r2SCAN run on a-GaZnO (Ga:Zn = 2:1), O atom (bonded to 1 Ga and 3 Zn at 1.89 to 2.33 Å), defect-free, melt-quenched sample 7 (remark: such values missed their lab check; a learned potential made the glass) finished: oxygen-17 quadrupolar coupling C_Q = 3.68 MHz, asymmetry ηQ of the quadrupole coupling tensor = 0.34
r2SCAN run on a-InGaO (In:Ga = 1:1), In atom (bonded to 5 O; 3.96 Å from the defect) at an O vacancy (charge 0; the missing O was bonded to 3 Ga; nearest metals Ga at 1.5 Å, Ga at 1.6 Å, Ga at 2.4 Å, In at 3.4 Å and Ga at 3.4 Å) (remark: not checked against measurements; a learned potential made the glass; with the core hole its sign may differ) finished: initial-state In 1s binding energy relative to the average for indium in the defect-free film = -0.10 eV, In 1s BE shift (initial state only, same atom, defective minus pristine) = 0.05 eV
r2SCAN on HSE06 geometries run on wurtzite AlN (P63mc), Pd on Al's site, charge +2, spin 1/2, about Cs symmetry, nucleus: Al with 4 N at 1.86 to 1.94 Å, 3.14 Å from the atom with the most spin, mean of 4 alike (remark: the isotropic part lacks core polarization) finished: ²⁷Al isotropic hyperfine coupling constant = -6.24 MHz, axial part b of the aluminum-27 hyperfine interaction (A∥ = A_iso + 2b) = 0.32 MHz
TASK on r2SCAN geometries run on BAs (F-43m) with Te on 1.56% of the As sites (5.7×10²⁰ cm⁻³), periodic array of neutral dopants, at the undoped r2SCAN lattice, no spin-orbit coupling (remark: not checked against measurements) finished: doping-induced energy shift of the bottom level of the split CB edge manifold = -0.073 eV, unfolding weight of the lowest-energy CBM sublevel = 83 %, energy of the second-lowest split conduction-band-edge level in the doped crystal relative to the undoped edge = -0.017 eV, unfolded spectral weight of the second-lowest component of the split conduction band minimum = 15 %
HSE06 ΔSCF on r2SCAN geometries run on amorphous InGaZnO4, Zn atom (neighbours O at 1.98, 2.04, 2.11 and 2.14 Å; H at 1.69 Å; nearest metal In at 2.89 Å; 1.69 Å from the defect) at an O vacancy holding one H (charge -1; as H on metal; the missing O was bonded to 3 In and 1 Zn; nearest metals In at 2.1 Å, In at 2.1 Å, In at 2.4 Å, Zn at 2.4 Å and Zn at 3.0 Å) (remark: not checked against measurements; a learned potential made the glass; it may ionize in a larger cell; metals trap two of the electrons, and in HSE06 such forms are almost never as stable as charge +1; without the cell's charged background, about 0.2 eV higher per unit of positive charge) finished: Zn 2p chemical shift in binding energy, referenced to the average of all Zn sites in the defect-free film = -0.13 eV
HSE06 run on ordered Hf0.5Zr0.5O2 (Pc), gallium-nitrogen pair (GaHf–NO), polar orthorhombic phase, Hf and Zr in alternate (001) planes, charge +3, spin 1/2, on the O site with 1 Hf and 2 Zr at a mean 2.11 Å, about C1 symmetry, nucleus: N with 2 O at 1.30 to 1.35 Å and 1 Ga at 1.93 Å, part of the defect and with the most spin finished: ¹⁴N isotropic hyperfine coupling constant = 44.1 MHz, ¹⁴N anisotropic hyperfine constant b (A∥ = a + 2b) = 32.8 MHz, ¹⁴N quadrupole coupling constant e²qQ/h = 4.60 MHz, asymmetry of the EFG tensor = 0.33, atomic spin population (Voronoi partitioning) = 0.537 electrons, l = 0 projected spin population in the atom's PAW sphere = 0.021 electrons
RPBE//rev-vdW-DF2 run on surface-bound Al(CH2CHCH2)(C2H5)2 on aluminum-terminated NiAl(100) (remark: the same calculation in rev-vdW-DF2 missed its lab check on binding energies; some starts fell apart, so it may be short-lived) finished: ΔG of adsorption at 200 °C and a pressure of 10 Pa, harmonic adsorbate model = 0.27 eV, ΔG of adsorption at 300 °C and a pressure of 10 Pa, harmonic adsorbate model = 0.59 eV, ΔG of adsorption at 400 °C and a pressure of 10 Pa, harmonic adsorbate model = 0.90 eV
transition-state theory on rev-vdW-DF2//r2SCAN+rVV10 run on α-cristobalite SiO2(101) with 4.9 single silanols per nm², reaction O-B(OEt)2* + H2O → O-B(OH)(OEt)* + EtOH (co-reactant's ligand exchange; following O-H* + B(OEt)3 → O-B(OEt)2* + EtOH; the grafted B is bonded to one O of the surface), 1.63 nm² cell (remark: r2SCAN+rVV10 missed its lab check on barriers; the products lie above the transition state) finished: common logarithm of the reaction rate in s⁻¹ per open site under 1 Torr of reactant gas at 100 °C = 1.3, common logarithm of the reaction rate in s⁻¹ per open site under 1 Torr of reactant gas at 200 °C = 1.1, common logarithm of the reaction rate in s⁻¹ per open site under 1 Torr of reactant gas at 300 °C = 1.0, common logarithm of the reaction rate in s⁻¹ per open site under 1 Torr of reactant gas at 400 °C = 1.0, log10(k/s⁻¹) from the adsorbed state at 100 °C = 4.3, log10(k/s⁻¹) from the adsorbed state at 200 °C = 5.9
BEEF-vdW on rev-vdW-DF2 geometries run on pristine (100) face of TiN, ordered monolayer of the carboxylic acid C12H24O3 (R-COOH → RCOO* + ½ H2, R = 11-hydroxyundecyl), molecular coverage 3.74 nm⁻², 1 per periodic cell (remark: not checked against measurements) finished: energy change per molecule on reaction of the gas with the uncoated surface (negative if energy is released) = -2.89 eV, substrate workfunction (WF) before SAM deposition = 3.15 eV
PBEsol on HSE06 geometries run on ZrSiO4 (I41/amd), Al on Si's site next to interstitial H, charge -1, spin 1/2, about C1 symmetry, nucleus: O with 1 Si at 1.60 Å and 2 Zr at 2.19 to 2.20 Å, 2.19 Å from the atom with the most spin (remark: this charge is never the stable one) finished: isotropic part of the ¹⁷O hyperfine tensor = 4.98 MHz, electron–nuclear dipolar coupling constant T for ¹⁷O (A∥ = A_iso + 2T) = -0.78 MHz, atomic spin population (Voronoi partitioning) = 0.030 electrons
rev-vdW-DF2//r2SCAN+rVV10 run on B2H6 on rutile SnO2(110) with a fluorinated surface of 4.7 terminal and 4.7 bridging F per nm², coverage 0.78 per nm², reacted: split into B2H5 (on F) and H (on F), 1 B-H bond opened (remark: not checked against measurements; electrons probably enter the slab's conduction band, so it's sensitive to the cell and method; depends on the slab's thickness; other products may be lower) finished: adsorption energy of the reacted state relative to the gas-phase molecule (negative if exothermic) = -2.11 eV
HSE06 on r2SCAN geometries run on amorphous phase of In-Ga-Zn-O with 2:1:2 cation stoichiometry, O atom (bonded to 2 In and 1 Ga at 1.85 to 2.25 Å), defect-free, melt-quenched sample 7 (remark: such values missed their lab check; a learned potential made the glass) finished: oxygen-17 quadrupolar coupling C_Q = 4.83 MHz